Calculations on the etch step (*Si)SiCl3 + HCl(g) → *SiH + SiCl4(g) (HCl breaking the last Si-Si back bond; once the site has reacted with 2 Cl2; Ge in place of one of the site's Si neighbours) on dimer-reconstructed Si(100)-(2×1) surface with each dimer atom capped by one Cl (lateral cell area of 1.18 nm²) with rev-vdW-DF2//r2SCAN+rVV10 (remark: r2SCAN+rVV10 missed its lab check on barriers; a barrierless path may exist; a higher saddle may lie on the way; a lower path may exist; includes the strain of a crowded layer; other bonds change too; the saddle covers only a later part of the step) yield an activation barrier relative to the initial state of 1.41 eV and a transition state energy with respect to the separated reactants of -0.03 eV.

Calculations on the reaction O-H* + SiH(NMe2)3 → O-Si(NMe2)3* + H2 (first ligand exchange) on OH-terminated amorphous SiO2 (4.1 OH nm⁻²) (periodic cell with a 1.45 nm² cross section) with HSE06-D3(BJ)//r2SCAN+rVV10 (remark: r2SCAN+rVV10 missed its lab check on barriers; one patch of a glass that a learned potential made) yield an activation energy from the adsorbed state of 1.87 eV, a TS energy relative to isolated reactants of 0.53 eV and a reverse barrier height measured from the adsorbed product state of 2.15 eV.